DFT results

formula, case, functional, remark, result
bare Cu(111), "bis(ethylcyclopentadienyl)ruthenium adsorbed on a full inhibitor layer of diethyl sulfide (bound by Et2S → C4H9S* + ½ H2; 2.7 per nm²), less one molecule per cell,, 1.48 nm² cell, gas at 10 Pa", transition-state theory on rev-vdW-DF2//r²SCAN+rVV10, not checked against measurements; with estimated vibrations, "log10(equilibrium coverage) of the molecularly adsorbed species at 250 °C, as a fraction of sites and with reactions neglected -7.1"
amorphous SiO2 with 4.1 OH/nm², "HCOOH adsorbed, cell footprint 1.45 nm², gas pressure set to 10 Pa", transition-state theory on optB88-vdW//r²SCAN+rVV10, not checked against measurements; one patch of a glass that a learned potential made; the slab has a lower form, "log10(equilibrium coverage) of the molecularly adsorbed species at 250 °C, as a fraction of sites and with reactions neglected -4.8"
amorphous Al2O3 with 7.2 OH/nm², "MoO2Br2 adsorbed on a full inhibitor layer of bis(dimethylamino)dimethylsilane (bound by SiMe2(NMe2)2 + H* → SiC4H12N* + C2H7N; 1.8 per nm²), less one molecule per cell,, cell footprint 1.11 nm², gas pressure set to 10 Pa", transition-state theory on r²SCAN+rVV10, not checked against measurements; one patch of a glass that a learned potential made; the slab has a lower form; with estimated vibrations, "log10(equilibrium coverage) of the molecularly adsorbed species at 400 °C, as a fraction of sites and with reactions neglected -3.0"
amorphous TiO2 with 4.1 OH per nm², "bis(ethylcyclopentadienyl)ruthenium adsorbed on a full inhibitor layer of butanethiol (bound by BuSH + OH* → C4H9S* + H2O; 2.7 per nm²), 1.46 nm² cell, gas at 10 Pa", transition-state theory on optB88-vdW//r²SCAN+rVV10, not checked against measurements; one patch of a glass that a learned potential made; with estimated vibrations, "log10(equilibrium coverage) of the molecularly adsorbed species at 250 °C, as a fraction of sites and with reactions neglected -4.2"